DFT results

Formula & Symmetry & System & Theory & Remark & Result \\
\hline
monoclinic HfO2 & - & Sc_Hf-Sc_Hf associate, charge -1, spin 1/2, about C1 symmetry, nucleus: O with 3 Hf at 2.04 to 2.18 Å, 2.71 Å from the atom with the most spin & r2SCAN on HSE06 geometries & this charge is never the stable one; the sign means little, as η is near 1 & quadrupole coupling eQVzz/h of ¹⁷O 1.33 MHz \\
α-Al2O3 & No. 167 & N_O-Cu_i associate, charge +3, spin 3/2, about C1 symmetry, nucleus: O with 4 Al at 1.90 to 2.13 Å and 1 Cu at 1.92 Å, 2.74 Å from the atom with the most spin, mean of 2 alike & r2SCAN on HSE06 geometries & the sign means little, as η is near 1 & quadrupole coupling eQVzz/h of ¹⁷O -3.10 MHz \\
low quartz (SiO2) & - & C_Si-K_i associate, charge 0, spin 1/2, about C1 symmetry, nucleus: O with 1 C at 1.31 Å and 1 Si at 1.62 Å, 1.31 Å from the atom with the most spin & r2SCAN on HSE06 geometries & - & quadrupole coupling eQVzz/h of ¹⁷O -9.89 MHz; net spin on the atom (in its Voronoi cell) 0.085 electrons \\
beta-Ga2O3 & - & S_O-Zn_Ga associate, charge 0, spin 1/2, on the Ga site with 4 O at a mean 1.84 Å and the O site with 3 Ga at a mean 1.91 Å, about Cs symmetry, nucleus: O with 4 Ga at 1.88 to 2.10 Å, 2.96 Å from the atom with the most spin, mean of 2 alike & r2SCAN on HSE06 geometries & this charge is never the stable one & quadrupole coupling eQVzz/h of ¹⁷O -2.54 MHz; net spin on the atom (in its Voronoi cell) 0.023 electrons \\
m-ZrO2 & - & point defect Ru_Zr, charge +1, spin 3/2, about C1 symmetry, nucleus: O with 1 Ru at 1.93 Å and 2 Zr at 2.12 Å, 1.93 Å from the atom with the most spin & r2SCAN on HSE06 geometries & - & quadrupole coupling eQVzz/h of ¹⁷O -4.43 MHz; net spin on the atom (in its Voronoi cell) 0.102 electrons \\
cubic Y2O3 & - & N_O-V_Y associate, charge -1, spin 1/2, on the Y site with 6 O at a mean 2.28 Å, about C1 symmetry, nucleus: O with 4 Y at 2.26 to 2.34 Å, 2.89 Å from the atom with the most spin & r2SCAN on HSE06 geometries & this charge is never the stable one & quadrupole coupling eQVzz/h of ¹⁷O -1.03 MHz; net spin on the atom (in its Voronoi cell) 0.025 electrons \\